Relaxed structures from a DFT study of interstitial N in InAl3As4 (P-43m)

They can include metastable forms and reference structures, such as a clean host or a free molecule. Learned potentials proposed many of the starting structures, and made any amorphous part.

A periodic cell (Al18As24In6N, charge -1), relaxed in DD-RSH-CAM with forces of up to 0.30 eV/Å left:
49
Lattice="-5.7807 -5.7807 5.7807 -5.7807 5.7807 5.7807 -5.7807 0 -11.5614" pbc="T T T"
As -7.322 1.559 -7.354
As -9.965 -1.679 -7.209
In -11.448 -0.064 -5.805
In -5.737 0.163 -5.832
Al -8.682 2.891 -5.772
Al -8.414 -3.06 -5.535
As -7.648 -0.942 -4.536
N -7.08 -2.733 -4.316
As -10.09 -4.346 -4.244
As -10.118 1.577 -4.249
Al -11.568 -2.886 -2.935
Al -2.945 -0.033 -2.854
Al -11.665 2.898 -2.889
Al -5.803 2.894 -2.869
Al -8.766 0.163 -2.741
As -4.414 -1.608 -1.624
As -10.044 -1.551 -1.509
As -13.076 1.418 -1.528
As -7.311 -4.382 -1.428
As -7.29 1.574 -1.401
As -10.138 4.224 -1.442
Al -8.641 -2.905 0.013
In -11.545 -0.043 -0.003
In -5.772 -0.049 -0.023
Al -8.716 2.886 0.093
As -10.025 -4.226 1.544
As -7.231 -1.564 1.513
As -13.092 -1.505 1.53
As -1.592 -1.514 1.473
As -9.98 1.36 1.541
As -4.289 1.459 1.513
As -7.314 4.252 1.579
Al -11.689 2.641 2.749
Al -5.74 -2.92 2.912
Al -8.601 -0.09 2.923
Al -2.95 -0.063 2.942
Al -5.8 2.835 2.909
Al -14.517 -0.056 2.961
As -7.298 -4.31 4.27
As -10.046 -1.549 4.301
As -7.263 1.444 4.314
As -4.29 4.251 4.263
Al -8.738 2.86 5.719
Al -8.664 -2.941 5.796
In -11.567 -0.079 5.83
In -5.801 5.744 5.781
As -7.267 -1.506 7.233
As -10.058 1.463 7.275
Al -8.669 -0.049 8.64

A periodic cell (Al18As24In6N, charge -3), relaxed in DD-RSH-CAM with forces of up to 0.17 eV/Å left:
49
Lattice="-5.7807 -5.7807 5.7807 -5.7807 5.7807 5.7807 -5.7807 0 -11.5614" pbc="T T T"
As -7.339 1.469 -7.326
As -9.937 -1.656 -7.217
In -5.725 -0.036 -5.898
In -11.494 -0.105 -5.84
Al -8.7 2.809 -5.796
Al -8.316 -3.273 -5.401
As -10.294 -4.259 -4.281
As -7.306 -1.302 -4.29
As -10.115 1.484 -4.291
Al -11.645 -2.847 -2.866
Al -2.959 -0.065 -2.869
Al -8.73 0.023 -2.856
Al -5.809 2.808 -2.906
Al -11.54 2.941 -2.909
As -13.065 1.499 -1.673
As -9.935 4.354 -1.662
As -4.38 -1.659 -1.649
As -10.145 -1.459 -1.456
As -7.293 1.484 -1.469
As -7.337 -4.254 -1.309
In -5.746 -0.103 -0.077
In -0.082 -0.013 -0.05
Al -8.693 2.937 -0.057
Al -8.74 -2.839 0.051
In -11.721 0.135 0.137
As -10.077 -4.315 1.497
As -13.083 -1.677 1.478
As -7.276 -1.502 1.528
As -1.549 -1.517 1.47
N -13.051 1.431 1.464
As -9.913 1.501 1.481
As -4.311 1.468 1.47
As -7.296 4.258 1.517
Al -14.132 0.357 2.525
Al -11.969 2.513 2.51
Al -5.75 -2.855 2.914
Al -2.968 -0.065 2.892
Al -8.627 0.019 2.893
Al -5.797 2.86 2.883
As -7.33 -4.278 4.209
As -10.087 -1.507 4.236
As -7.26 1.484 4.325
As -4.279 4.269 4.257
Al -8.71 -2.914 5.744
Al -8.724 2.922 5.724
In -11.573 -0.018 5.809
As -7.339 -1.508 7.229
As -10.078 1.516 7.262
Al -8.691 0.01 8.605

A periodic cell (Al18As24In6N, charge -2, net moment 1 μB), relaxed in DD-RSH-CAM:
49
Lattice="-5.7807 -5.7807 5.7807 -5.7807 5.7807 5.7807 -5.7807 0 -11.5614" pbc="T T T"
As -7.341 1.473 -7.314
As -9.934 -1.66 -7.21
In -5.72 -0.022 -5.893
Al -8.701 2.84 -5.802
Al -8.37 -3.21 -5.474
As -10.27 -4.267 -4.287
As -7.301 -1.315 -4.295
As -10.112 1.501 -4.299
Al -11.652 -2.869 -2.878
Al -2.956 -0.068 -2.871
Al -8.711 0.054 -2.881
Al -5.805 2.839 -2.902
Al -11.538 2.937 -2.898
As -4.383 -1.666 -1.654
As -9.941 4.363 -1.663
As -13.049 1.478 -1.618
As -10.068 -1.523 -1.523
As -7.292 1.498 -1.477
As -7.323 -4.271 -1.318
In -5.746 -0.1 -0.086
Al -8.715 2.931 -0.067
In -11.591 0.01 -0.005
In -0.079 -0.032 -0.046
Al -8.715 -2.863 0.069
As -10.081 -4.309 1.509
As -13.062 -1.6 1.457
As -7.271 -1.496 1.526
N -13.118 1.525 1.523
As -9.985 1.479 1.462
As -4.307 1.457 1.471
As -7.316 4.239 1.51
Al -14.166 0.322 2.569
Al -11.918 2.571 2.567
Al -5.75 -2.868 2.916
Al -2.96 -0.066 2.895
Al -8.648 0.005 2.89
Al -5.802 2.849 2.869
As -7.325 -4.289 4.216
As -10.078 -1.516 4.25
As -4.291 4.26 4.249
As -7.269 1.474 4.305
In -5.718 -0.1 5.719
Al -8.722 2.906 5.721
Al -8.696 -2.926 5.754
In -11.567 -0.039 5.819
As -7.329 -1.505 7.238
As -10.07 1.51 7.269
As -7.332 4.247 7.262
Al -8.693 -0.002 8.62

A periodic cell (Al18As24In6N, charge +3), relaxed in DD-RSH-CAM:
49
Lattice="-5.7807 -5.7807 5.7807 -5.7807 5.7807 5.7807 -5.7807 0 -11.5614" pbc="T T T"
As -7.415 -1.602 -9.923
Al -8.66 0.109 -8.639
As -7.262 1.52 -7.212
Al -8.216 -2.505 -6.165
In -11.581 0.003 -5.724
In -5.747 0.029 -5.681
Al -8.612 2.929 -5.677
As -10.091 -4.323 -5.448
As -10.028 1.485 -4.27
As -12.91 -1.661 -4.232
As -7.282 -1.509 -4.199
N -10.155 -4.383 -3.715
Al -2.959 -0.003 -2.903
Al -11.466 2.922 -2.902
Al -11.356 -3.121 -2.841
Al -8.686 0.017 -2.835
As -12.964 1.409 -1.55
As -7.321 -4.236 -1.495
As -10.02 -1.557 -1.493
As -15.732 -1.483 -1.473
As -4.287 -1.494 -1.463
As -7.297 1.53 -1.485
As -10.075 4.321 -1.465
In -5.798 0.034 0.018
Al -8.678 2.898 0.016
Al -8.625 -2.856 0.057
In -11.522 -0.083 0.065
As -10.039 1.492 1.511
As -7.318 4.293 1.535
As -10.077 -4.176 1.56
As -7.252 -1.48 1.552
As -13.188 -1.353 1.607
As -4.288 1.554 1.55
Al -5.725 -2.913 2.819
Al -11.629 -2.804 2.937
Al -8.655 0.015 2.922
Al -14.671 0.206 2.946
Al -11.528 2.851 2.916
Al -5.836 2.9 2.91
As -7.294 -4.191 4.266
As -10.038 -1.498 4.294
As -4.308 -1.473 4.255
As -7.283 1.514 4.333
In -6.286 5.308 5.454
In -11.626 -0.046 5.737
Al -8.676 -2.854 5.833
Al -8.755 2.827 5.801
As -10.078 1.394 7.269
Al -8.582 -0.056 8.578

A periodic cell (Al18As24In6N, charge +1, net moment 2 μB), relaxed in DD-RSH-CAM with forces of up to 0.46 eV/Å left:
49
Lattice="-5.7807 -5.7807 5.7807 -5.7807 5.7807 5.7807 -5.7807 0 -11.5614" pbc="T T T"
As -7.336 1.517 -7.342
As -9.899 -1.63 -7.126
In -5.517 0.233 -6.038
In -11.53 -0.079 -5.806
Al -8.684 2.884 -5.778
Al -8.476 -3.141 -5.619
N -7.188 -2.55 -4.371
As -7.293 -0.756 -4.256
As -10.149 1.553 -4.294
As -10.075 -4.394 -4.241
Al -11.564 -2.921 -2.949
Al -2.915 -0.074 -2.867
Al -11.69 2.878 -2.922
Al -5.789 2.885 -2.878
Al -8.924 0.253 -2.647
As -4.432 -1.627 -1.67
As -7.319 -4.383 -1.49
As -10.002 -1.618 -1.531
As -13.05 1.374 -1.541
As -10.081 4.139 -1.511
As -7.268 1.54 -1.419
Al -8.569 -2.908 0.034
In -11.524 -0.11 -0.044
In -5.758 -0.092 -0.032
Al -8.678 2.869 0.087
As -1.595 -1.542 1.44
As -9.996 -4.245 1.547
As -13.061 -1.543 1.497
As -10.015 1.357 1.483
As -4.289 1.42 1.509
As -7.283 4.252 1.537
As -7.197 -1.559 1.563
Al -11.714 2.637 2.688
Al -14.478 -0.11 2.917
Al -8.636 -0.09 2.918
Al -2.923 -0.089 2.908
Al -5.798 2.812 2.883
Al -5.698 -2.949 2.98
As -7.295 -4.336 4.275
As -10.041 -1.572 4.299
As -7.281 1.44 4.285
As -4.291 4.213 4.251
Al -8.758 2.839 5.693
Al -8.668 -2.978 5.796
In -11.541 -0.06 5.795
In -5.797 5.707 5.757
As -7.286 -1.549 7.252
As -10.053 1.467 7.285
Al -8.69 -0.076 8.638

A periodic cell (Al18As24In6N, atomic moments summing to 0.5 μB), relaxed in r2SCAN:
49
Lattice="-5.7807 -5.7807 5.7807 -5.7807 5.7807 5.7807 -5.7807 0 -11.5614" pbc="T T T"
As -7.33 1.556 -7.246
Al -8.745 -2.895 -5.79
In -5.872 -0.016 -5.754
Al -8.699 2.969 -5.703
As -10.171 -4.236 -4.305
As -7.385 -1.514 -4.253
As -10.102 1.519 -4.271
As -4.404 1.52 -4.244
Al -5.587 -2.699 -3.069
Al -11.647 -2.843 -2.913
Al -14.448 0.003 -2.852
Al -8.743 0.016 -2.861
Al -2.867 0.103 -2.936
Al -11.637 2.873 -2.89
Al -5.865 2.947 -2.885
As -10.19 -1.448 -1.506
As -4.178 -1.412 -1.541
As -13.106 1.509 -1.463
As -7.304 1.506 -1.526
As -10.179 4.242 -1.486
N -8.389 -4.376 -1.414
Al -8.932 -3.099 -0.208
Al -8.666 2.916 -0.069
In -5.817 -0.045 -0.033
In -11.639 0.021 0.077
As -7.366 -1.659 1.321
As -9.985 1.513 1.434
As -1.542 -1.488 1.5
As -4.312 1.495 1.468
As -7.307 4.308 1.471
As -13.197 -1.342 1.671
Al -5.8 -2.871 2.816
Al -8.632 -0.06 2.788
Al -2.921 0.042 2.898
Al -5.803 2.889 2.864
Al -14.709 0.193 3.101
As -7.241 -4.254 4.241
As -9.979 -1.574 4.21
As -4.312 -1.489 4.239
As -7.294 1.47 4.222
As -12.349 1.589 4.335
As -4.297 4.267 4.268
Al -8.65 2.889 5.735
Al -8.658 -2.932 5.753
In -5.799 0.003 5.768
In -5.811 5.763 5.757
In -11.308 -0.167 5.913
As -7.346 -1.478 7.253
As -9.974 1.535 7.328
